YSi$_2$NbO$_8$ [I$\bar{4}$m2, #119]; GGA-PBEsol; bulk modulus B$_0$ 208 GPa
In$_2$Cu$_3$Ti [P4/mmm, #123]; MACE-MPA-0 (machine-learned potential); bulk modulus B$_0$ 82 GPa